Calculated properties

crystal; case; functional; remark; result
protonolysis reaction SiHI(CH₃)₂(g) + HI(g) → SiHI₂CH₃(g) + CH₄(g); -; ωB97M-V//ωB97X-D3(BJ); -; "reaction enthalpy at 298 K -73.6 kJ/mol; Gibbs energy of reaction at 100 °C and 1 bar -70.6 kJ/mol; Gibbs energy of reaction at 200 °C and 1 bar -69.4 kJ/mol; Gibbs energy of reaction at 300 °C and 1 bar -67.9 kJ/mol; Gibbs energy of reaction at 400 °C and 1 bar -66.3 kJ/mol"
gas-phase ligand exchange Al(CH3)2Cl + Al(N(CH3)2)3 → Al(N(CH3)2)(CH3)2 + Al(N(CH3)2)2Cl; -; PBE0-D3(BJ)//ωB97X-D3(BJ); not checked against measurements; reaction enthalpy at 298 K -7.6 kJ/mol
gas-phase protolysis Rh(EtCp)(chd) + HBr → Rh(chd)Br + EtCpH; EtCpH: 1-ethylcyclopentadiene, chd: 1,3-cyclohexadiene; PW6B95-D3(BJ)//ωB97X-D3(BJ); the same calculation in ωB97M-V missed its lab check on transition metals' reaction enthalpies; reaction enthalpy at 298 K 69.3 kJ/mol
the gas-phase protolysis AlF3 + CH3C(O)OH → Al(CH3C(O)O)F2 + HF; -; r²SCAN-D4//ωB97X-D3(BJ); -; reaction enthalpy at 298 K -51.3 kJ/mol
the gas-phase protolysis MoOCl3 + N2H4 → MoO(NH2NH)Cl2 + HCl; -; CCSD(T)//ωB97X-D3(BJ); the same calculation in ωB97M-V missed its lab check on transition metals' reaction enthalpies; reaction enthalpy at 298 K -34.3 kJ/mol
gas-phase reaction Ru(C2H5)Cp(CO)2 + C6H5OH → Ru(OC6H5)Cp(CO)2 + C2H6; "second reactant: a molecular model of a phenolic hydroxyl; surface modeled: an oxidised carbon mask, or a resist"; ωB97M-V//ωB97X-D3(BJ); not checked against measurements; "reaction enthalpy at 298 K -13.9 kJ/mol; Gibbs energy of reaction at 100 °C and 1 bar -4.7 kJ/mol; Gibbs energy of reaction at 200 °C and 1 bar -1.4 kJ/mol; Gibbs energy of reaction at 300 °C and 1 bar 2.2 kJ/mol; Gibbs energy of reaction at 400 °C and 1 bar 5.9 kJ/mol"
vapor-phase ligand metathesis of AlH(CH₃)₂ with SiH₄ giving AlH₂(CH₃) and SiH₃CH₃; -; ωB97M-V//ωB97X-D3(BJ); not checked against measurements; "reaction enthalpy at 298 K 3.7 kJ/mol; Gibbs energy of reaction at 100 °C and 1 bar 2.1 kJ/mol; Gibbs energy of reaction at 200 °C and 1 bar 1.3 kJ/mol; Gibbs energy of reaction at 300 °C and 1 bar 0.4 kJ/mol; Gibbs energy of reaction at 400 °C and 1 bar -0.5 kJ/mol"
addition reaction MoO₂Cl₂ + H₂S → MoO(OH)(SH)Cl₂ in the gas phase; -; PW6B95-D3(BJ)//ωB97X-D3(BJ); not checked against measurements; reaction enthalpy at 298 K 15.8 kJ/mol
protonolysis reaction In(CH₃)₃ + CH₃C(O)OH → In(CH₃C(O)O)(CH₃)₂ + CH₄ in the gas phase; -; r²SCAN-D4//ωB97X-D3(BJ); -; reaction enthalpy at 298 K -170.9 kJ/mol
protonolysis reaction Si(CH₃)₄(g) + PH₃(g) → CH₃Si(CH₃)₂PH₂(g) + CH₄(g); -; PBE0-D3(BJ)//ωB97X-D3(BJ); -; reaction enthalpy at 298 K -28.3 kJ/mol
the gas-phase protolysis PtF6 + HI → PtF5I + HF; -; r²SCAN-D4//ωB97X-D3(BJ); "the same calculation in ωB97M-V missed its lab check on transition metals' reaction enthalpies; strong spin-orbit coupling is left out"; reaction enthalpy at 298 K -146.7 kJ/mol
protonolysis reaction HfI₄(g) + H₂O₂(g) → Hf(OOH)I₃(g) + HI(g); -; PW6B95-D3(BJ)//ωB97X-D3(BJ); the same calculation in ωB97M-V missed its lab check on transition metals' reaction enthalpies; reaction enthalpy at 298 K -8.7 kJ/mol
oxidative addition reaction Mo(CH₂CHCHCH₂)₂ + SiH₂Cl₂ → MoH(CH₂CHCHCH₂)₂(SiHCl₂) in the gas phase; -; ωB97M-V//ωB97X-D3(BJ); "this method missed its lab check on transition metals' reaction enthalpies; the bond is only partly broken in the product"; "reaction enthalpy at 298 K -184.8 kJ/mol; Gibbs energy of reaction at 100 °C and 1 bar -109.9 kJ/mol; Gibbs energy of reaction at 200 °C and 1 bar -89.5 kJ/mol; Gibbs energy of reaction at 300 °C and 1 bar -69.1 kJ/mol; Gibbs energy of reaction at 400 °C and 1 bar -48.9 kJ/mol"
the gas-phase oxidative addition Ni(CO)3 + Cl2 → NiCl2(CO)3; -; PBE0-D3(BJ)//ωB97X-D3(BJ); the same calculation in ωB97M-V missed its lab check on transition metals' reaction enthalpies; reaction enthalpy at 298 K -163.0 kJ/mol
gas-phase abstraction Mo((CH3)3CN)2(N(CH3)2)2 + OH → Mo(CH3C(CH2)(CH3)N)((CH3)3CN)(N(CH3)2)2 + H2O; -; ωB97M-V//ωB97X-D3(BJ); "this method missed its lab check on transition metals' reaction enthalpies; a species has a lower, rearranged form"; "reaction enthalpy at 298 K -59.5 kJ/mol; Gibbs energy of reaction at 100 °C and 1 bar -66.7 kJ/mol; Gibbs energy of reaction at 200 °C and 1 bar -68.9 kJ/mol; Gibbs energy of reaction at 300 °C and 1 bar -71.1 kJ/mol; Gibbs energy of reaction at 400 °C and 1 bar -73.4 kJ/mol"
bimolecular gas-phase insertion step SiF₂ + CoCl₂ → Co(SiClF₂)Cl; -; ωB97M-V//ωB97X-D3(BJ); "this method missed its lab check on transition metals' reaction enthalpies; a ground state's spin is unsure"; "reaction enthalpy at 298 K -78.2 kJ/mol; Gibbs energy of reaction at 100 °C and 1 bar -25.0 kJ/mol; Gibbs energy of reaction at 200 °C and 1 bar -10.4 kJ/mol; Gibbs energy of reaction at 300 °C and 1 bar 4.0 kJ/mol; Gibbs energy of reaction at 400 °C and 1 bar 18.4 kJ/mol"
gas-phase reaction Ru(C2H5)Cp(CO)2 + SiH3NHSiH3 → Ru(N(SiH3)2)Cp(CO)2 + C2H6; "second reactant: a molecular model of an imide bridge; surface modeled: silicon nitride"; r²SCAN-D4//ωB97X-D3(BJ); not checked against measurements; reaction enthalpy at 298 K -11.7 kJ/mol
oxidative addition reaction IrCl₃ + CH₃CH₂I → Ir(C₂H₅)Cl₃I in the gas phase; -; ωB97M-V//ωB97X-D3(BJ); "this method missed its lab check on transition metals' reaction enthalpies; strong spin-orbit coupling is left out; the path may end in a higher isomer of the product"; "reaction enthalpy at 298 K -79.8 kJ/mol; Gibbs energy of reaction at 100 °C and 1 bar -6.3 kJ/mol; Gibbs energy of reaction at 200 °C and 1 bar 13.5 kJ/mol; Gibbs energy of reaction at 300 °C and 1 bar 33.0 kJ/mol; Gibbs energy of reaction at 400 °C and 1 bar 52.3 kJ/mol"
gas-phase oxygen transfer Rh(acac)(cod) + N2O → RhO(acac)(cod) + N2; acac: acetylacetonate, cod: 1,5-cyclooctadiene; r²SCAN-D4//ωB97X-D3(BJ); the same calculation in ωB97M-V missed its lab check on transition metals' reaction enthalpies; reaction enthalpy at 298 K 36.2 kJ/mol
Ir(hfac)(CO) + SiH₂Cl₂ → IrH(SiHCl₂)(hfac)(CO) (gas phase, oxidative addition); hfac: hexafluoroacetylacetonate; ωB97M-V//ωB97X-D3(BJ); this method missed its lab check on transition metals' reaction enthalpies; "reaction enthalpy at 298 K -268.8 kJ/mol; Gibbs energy of reaction at 100 °C and 1 bar -203.5 kJ/mol; Gibbs energy of reaction at 200 °C and 1 bar -185.0 kJ/mol; Gibbs energy of reaction at 300 °C and 1 bar -166.6 kJ/mol; Gibbs energy of reaction at 400 °C and 1 bar -148.2 kJ/mol"
the gas-phase ligand exchange Ta(N(CH3)2)5 + AlH(CH3)2 → TaH(N(CH3)2)4 + Al(N(CH3)2)(CH3)2; -; r²SCAN-D4//ωB97X-D3(BJ); not checked against measurements; reaction enthalpy at 298 K -31.4 kJ/mol
Rh(acac) + SiHCl₃ → RhH(SiCl₃)(acac) (oxidative addition, gas phase); acac: acetylacetonate; PBE0-D3(BJ)//ωB97X-D3(BJ); "the same calculation in ωB97M-V missed its lab check on transition metals' reaction enthalpies; a ground state's spin is unsure; the bond is only partly broken in the product"; reaction enthalpy at 298 K -212.6 kJ/mol
the gas-phase abstraction MoCl4 + SiCl3 → MoCl3 + SiCl4; -; PBE0-D3(BJ)//ωB97X-D3(BJ); the same calculation in ωB97M-V missed its lab check on transition metals' reaction enthalpies; reaction enthalpy at 298 K -111.9 kJ/mol
vapor-phase ligand metathesis of Ga(CH₃)₂F with Al(CH₃)₃ giving Ga(CH₃)₃ and Al(CH₃)₂F; -; PBE0-D3(BJ)//ωB97X-D3(BJ); not checked against measurements; reaction enthalpy at 298 K -68.3 kJ/mol